Computed values

Y6SbP2S3 (C2/m) by r2SCAN meta-GGA => density of states within about 0.4 eV of the Fermi level 0.300 states/eV per atom
TaTiSr2O6 (Fm-3m), rubidium at the strontium position (RbSr), 1 in every 8 substituted by GGA-PBEsol (remark: doubtful) => substitution energy 1.57 eV
B6C (R-3m), Ga substituting for C, 12.5% Ga by r2SCAN meta-GGA => lattice constant a 5.549 Å, lattice constant c 12.28 Å, mean distance from the doped site to its 3 nearest neighbours 2.077 Å, change in volume per atom 0.796 %
MgCa2Se3 (100) surface (Immm), slab thickness = 8.1 Å by HSE06 hybrid DFT => surface energy 0.77 J/m2